Simulation summary

sinoite (disilicon dinitride oxide), +2.4% [100]/[001] shear strain / M08-HX / calculated smallest direct gap: 8.263 eV